First-principles data

r2SCAN predicts that Li2ScTiS4 in P2/m has a ρλ along the worst axis of 350 ×10⁻¹⁶ Ω m² and a degree of transport spin polarisation of 100 %.

HSE06 gives triclinic Li(H₂SO₄)₃(HSO₄) in P1, no. 1 a theoretical electronic band gap of 8.15 eV.

r2SCAN+rVV10 shifted to the HSE06 gap predicts that monoclinic Mn(C₄H₄N₂)₂(SeCN)₂ in C2/m, no. 12 has a theoretical energy difference ΔE (absorption onset minus band gap) of 0.02 eV, a photon energy at which the direct absorption coefficient reaches 10 μm⁻¹ of 3.66 eV, an α_direct at λ = 589 nm of 0.00 per μm and a maximum theoretical PV efficiency for a 0.5-micrometer-thick absorber (direct absorption only) of 10.3 %.

r2SCAN+U predicts that triclinic Ba₂Co₄O₇Cl in P1̄, no. 2 has a relative change in magnetic moment per unit volumetric strain, (dM/M)/(dV/V) of 0.84 and a bulk modulus (K) of 72.7 GPa.